DFT results

At the RPBE level, the (100) surface of SiH2 (space group Cmcm) shows an E_ads(H) from RPBE of 1.75 eV. At the RPBE level, the (10-11) surface of Fe8Al (space group R-3) (slab: large) shows an E_ads(H) from RPBE of -0.508 eV, an adsorption energy of CO calculated with the RPBE functional of -1.44 eV and an E_ads(H) − E_ads(CO) (RPBE) of 0.94 eV. According to RPBE, the (110) surface of Ti2Co5GaB2 (space group P4/mbm) has an E_ads(H) from RPBE of -0.39 eV, an E_ads(N) from RPBE of -1.47 eV and a DFT-RPBE ΔΔE_ads(H − N) of 1.07 eV. According to RPBE, the (100) surface of Th2NiRu (space group P21/m) has an E_ads(H) from RPBE of -0.64 eV, an E_ads(S) from RPBE of -2.76 eV and a DFT-RPBE ΔΔE_ads(H − S) of 2.12 eV. According to RPBE, the (10-14) surface of La2GeS (space group R-3m) has an E_ads(H) from RPBE of -0.19 eV. At the RPBE level, the (10-10) surface of ScMn6Si6 (space group P6/mmm) shows an E_ads(H) from RPBE of -0.43 eV, an E_ads(N) from RPBE of -1.47 eV and a DFT-RPBE ΔΔE_ads(H − N) of 1.046 eV. At the RPBE level, the (10-14) surface of ScTiN2 (space group R-3m) shows an E_ads(H) from RPBE of 0.57 eV. According to RPBE, a (010) slab of Ba6IrAu (space group C2/m, No. 12) has an E_ads(H) from RPBE of -0.36 eV. At the RPBE level, a (100) slab of SrPd5Sn3 (space group Pnma, No. 62) shows an E_ads(H) from RPBE of -0.05 eV. According to RPBE, a (001) slab of MgHg3S4 (space group I-42m, No. 121) has an E_ads(H) from RPBE of 0.93 eV. At the RPBE level, Ti3ON (space group R3c, No. 161) shows an E_ads(H) from RPBE of -0.89 eV. At the RPBE level, a (100) slab of HfZr3BN3 (space group Pm-3m, No. 221) shows an E_ads(H) from RPBE of -0.27 eV, an adsorption energy of OH calculated with the RPBE functional of -1.28 eV and an E_ads(H) − E_ads(OH) (RPBE) of 1.01 eV. According to RPBE, the (0001) surface of Nd2Cd7 (space group P-3m1) has an E_ads(H) from RPBE of 0.14 eV, an adsorption energy of OH calculated with the RPBE functional of -0.10 eV and an E_ads(H) − E_ads(OH) (RPBE) of 0.24 eV. According to RPBE, the (0001) surface of CaNi (space group R-3m) has an E_ads(H) from RPBE of -0.46 eV, an E_ads(O) from RPBE of -1.86 eV and a DFT-RPBE ΔΔE_ads(H − O) of 1.40 eV. According to RPBE, the (116) surface of Pt2Cd (space group I41/amd) has an E_ads(H) from RPBE of -0.43 eV. According to RPBE, a (101) slab of YCoSn (space group Pnma, No. 62) has an E_ads(H) from RPBE of -0.85 eV, an adsorption energy of OH calculated with the RPBE functional of -1.63 eV and an E_ads(H) − E_ads(OH) (RPBE) of 0.78 eV. At the RPBE level, a (001) slab of Bi2MgO4 (space group C2/m, No. 12) (remark: relaxed again to a volume 13% larger than its try's) shows an E_ads(H) from RPBE of 0.84 eV. According to RPBE, a (100) slab of Sr3Rh2Sn2 (space group Pbcm, No. 57) has an E_ads(H) from RPBE of -0.61 eV, an E_ads(S) from RPBE of -2.26 eV and a DFT-RPBE ΔΔE_ads(H − S) of 1.65 eV. At the RPBE level, a (100) slab of PdAs2 (space group Pa-3, No. 205) shows an E_ads(H) from RPBE of 0.13 eV, an E_ads(O) from RPBE of 1.35 eV and a DFT-RPBE ΔΔE_ads(H − O) of -1.22 eV. At the RPBE level, a (110) slab of MnSn2 (space group I4/mcm, No. 140) shows an E_ads(H) from RPBE of -0.20 eV, an E_ads(N) from RPBE of -0.10 eV and a DFT-RPBE ΔΔE_ads(H − N) of -0.10 eV. According to RPBE, the (110) surface of InGaSb2 (space group I-42d) has an E_ads(H) from RPBE of 0.72 eV. At the RPBE level, a (112) slab of Pd8Au3 (space group C2/m, No. 12) shows an E_ads(H) from RPBE of -0.50 eV, an E_ads(S) from RPBE of -1.357 eV and a DFT-RPBE ΔΔE_ads(H − S) of 0.86 eV. According to RPBE, a (001) slab of MnFe2Ge3 (space group Cmmm, No. 65) has an E_ads(H) from RPBE of -0.67 eV, an E_ads(Cl) from RPBE of -1.02 eV and a DFT-RPBE ΔΔE_ads(H − Cl) of 0.35 eV. At the RPBE level, a (10-10) slab of ZnO (remark: relaxed again to a volume 8% larger than its try's) shows an E_ads(H) from RPBE of 0.18 eV. At the RPBE level, the (100) surface of Ni2AlO4 (space group Fd-3m) shows an E_ads(H) from RPBE of -0.82 eV. At the RPBE level, a (111) slab of L12 Ni3Ga (slab: large) shows an E_ads(H) from RPBE of -0.65 eV. At the RPBE level, the (211) surface of YPd4Si2 (space group P42/mnm) (slab: large) shows an E_ads(H) from RPBE of -0.25 eV, an adsorption energy of CO calculated with the RPBE functional of -1.057 eV and an E_ads(H) − E_ads(CO) (RPBE) of 0.81 eV. According to RPBE, a (001) slab of parkerite-type Rh3Bi2S2 has an E_ads(H) from RPBE of 0.42 eV, an adsorption energy of CO calculated with the RPBE functional of -0.67 eV and an E_ads(H) − E_ads(CO) (RPBE) of 1.09 eV. At the RPBE level, a (10-10) slab of C14 TiMn2 (remark: relaxed again to a volume 9% smaller than its try's) shows an E_ads(H) from RPBE of -0.87 eV. According to RPBE, Ni2Ge (space group P63/mmc, No. 194) has an E_ads(H) from RPBE of -0.09 eV, an E_ads(S) from RPBE of -1.253 eV and a DFT-RPBE ΔΔE_ads(H − S) of 1.16 eV. According to RPBE, a (010) slab of Ti6Ge5 (space group Ibam, No. 72) has an E_ads(H) from RPBE of -0.64 eV. At the RPBE level, a (0001) slab of Rb2Pd2Hg (space group R-3m, No. 166) shows an E_ads(H) from RPBE of 0.02 eV.